Computed values

1. cubic Si [Fd-3m, cubic], Ge_Si at the extrinsic Frank partial, Burgers vector 1/3⟨111⟩, line along ⟨110⟩, fault plane (111), core structure: 5/7 ring, with every atom fourfold, one defect per 15.4 Å of line: HSE06 on r2SCAN geometries (remark: the same calculation in r2SCAN missed its lab check) binding energy to the dislocation (positive if they attract, Fermi level 0.19 eV above the valence band) 0.14 eV, binding energy to the dislocation (positive if they attract, Fermi level 0.8 eV above the valence band) 0.14 eV
2. cubic GaAs [F-43m, cubic], Be_Ga at the As core of the 90° Shockley partial dislocation, Burgers vector 1/6⟨112⟩, line along ⟨110⟩, glide plane (111), core structure: glide set, with the double-period reconstruction, one defect per 16.0 Å of line: HSE06 on r2SCAN geometries (remark: the same calculation in r2SCAN missed its lab check in Si; includes the potential of a charged line, which depends on the cell) binding energy to the dislocation (positive if they attract, charge -1) 0.41 eV
3. hexagonal SiC [P6_3mc, hexagonal], Ti_Si at the Si core of the vacancy-type Frank partial dislocation, 4H polytype, b = 1/4[0001], ξ along ⟨11-20⟩, faulted (0001) plane, lowest-energy core among those searched, 12.3 Å line length per defect: DFT (r2SCAN) (remark: this method missed its lab check in Si; the clean core has a lower form, which was corrected for) binding energy to the dislocation (positive if they attract, Fermi level 0.57 eV above the valence band) 1.21 eV, binding energy to the dislocation (positive if they attract, Fermi level 1.74 eV above the valence band) 1.12 eV